Simulation summary

formula; space group; system; method; remark; surface energy [J/m2]
dihafnium silicide; I4/mcm; (103)-oriented surface; r2SCAN; -; 2.50
Rb2Pb4O7; P-1; (010) surface; r2SCAN; -; 0.31
Cu4Ag; P4/nmm; (001)-oriented surface; r2SCAN; -; 0.96
orthorhombic zirconium(IV) nitride; -; (302)-oriented surface; r2SCAN+D4; may be polar; 2.02
Cs3W2N5; I41; (100)-oriented surface; r2SCAN; may be polar; 0.76
Sr8Al7; P213; (110) surface; r2SCAN; -; 0.65
TmIr2; Fd-3m; (311) surface; r2SCAN; -; 2.18
WMoC2; Pmm2; (103) surface; r2SCAN; -; 3.68
Sc4AgZn3; R-3m; (01-15)-oriented surface; r2SCAN; -; 1.49
CaRuSi; P4/nmm; (001) surface; r2SCAN; -; 0.44
CaSn3; Pm-3m; (100)-oriented surface; r2SCAN; -; 0.54
Hf6CN2; C2/m; (110)-oriented surface; r2SCAN; -; 2.29
CsOsO3N; Pnma; (100) surface; r2SCAN; -; 0.16
LaNi2SbO6; P-1; (11-2)-oriented surface; r2SCAN+U+rVV10; -; 1.26
Cs2AsCl5; I4mm; (312)-oriented surface; r2SCAN+rVV10; -; 0.21
KNaSe; Pnma; (101) surface; r2SCAN+rVV10; -; 0.44
La6CoPb2; Amm2; (001)-oriented surface; r2SCAN; -; 0.80
FeVTe2; P-3m1; (10-11)-oriented surface; r2SCAN; perhaps lowered by a distortion; 0.37
Y4Ge3; I-43d; (332)-oriented surface; r2SCAN; -; 1.37
SrGaGe2; P-3m1; (10-12)-oriented surface; r2SCAN+rVV10; -; 0.64
TbAl4; Imma; (101)-oriented surface; r2SCAN; -; 1.27
niobium monoselenide; P-6m2; (21-30)-oriented surface; r2SCAN+rVV10; -; 0.76
CaMg3Cu; Pnma; (001) surface; r2SCAN; -; 0.84
TlMgF3; P63/mmc; (10-10) surface; r2SCAN; -; 0.47